Simulation summary

crystal; symmetry; system; method; result
aluminum gallium sulfide (AlGa3S6); No. 8; -; vdW-DF2; average volume per atom 26.3 Å³ per atom
K2NaI3; Immm; (100) surface, 7.2 Å film; r2SCAN meta-GGA; E_vac − E_CBM 1.68 eV